Computed values

Compound, Space group, System, Method, Result, expt.
Y2Pd3RhGe4, P-4m2, "neutral Pd vacancy (4-fold site), 40-atom cell", HSE, DOS within ~0.4 eV of E_F 0.396 states/eV per atom, -
B2 MnPd, Pm-3m, -, optB88-vdW, DOS within ~0.4 eV of E_F 0.671 states/eV per atom; largest single-site spin moment (m_max) 3.827 μB, "MnPd (P4/mmm): ordered moment 4.4 μB (for Mn, neutron diffraction)"
Ti4WC4N, R-3m, "O substituting for N, 1 in 4", GGA-PBEsol, DOS within ~0.4 eV of E_F 0.336 states/eV per atom, -
AuCdCs2O, P-1, "neutral missing Cs atom (3-fold site), calculated in a cell of 30 atoms", r²SCAN, DOS within ~0.4 eV of E_F 0.143 states/eV per atom, -
ordered Zr0.2Ti0.8Se2, P-3m1, "neutral missing Se atom (site 3 of 5), calculated in a cell of 45 atoms", rVV10, DOS within ~0.4 eV of E_F 0.480 states/eV per atom, -
niobium(II) sulfide, P3m1, "substitutional Ga impurity at the Nb site, 1/18 substitution", r2SCAN+rVV10, DOS within ~0.4 eV of E_F 0.582 states/eV per atom, -
AuHTe, P-1, -, HSE06+D3(BJ), DOS within ~0.4 eV of E_F 0.093 states/eV per atom, -
dihafnium silicide, I4/mcm, "substitutional Pd impurity at the Hf site, 1/16 substitution", N12, DOS within ~0.4 eV of E_F 0.586 states/eV per atom, -
Mo10Ta, C2/m, -, LDA (VWN), DOS within ~0.4 eV of E_F 0.607 states/eV per atom, -
AuIn6Pd5, P2/m, -, HSEsol, DOS within ~0.4 eV of E_F 0.238 states/eV per atom, -
LaO4Pd2, I41/a, -, TM, DOS within ~0.4 eV of E_F 0.559 states/eV per atom, -
Ge11Sn, Pmm2, "neutral missing Ge atom (site 3 of 7), calculated in a cell of 24 atoms", TPSS, DOS within ~0.4 eV of E_F 0.196 states/eV per atom, -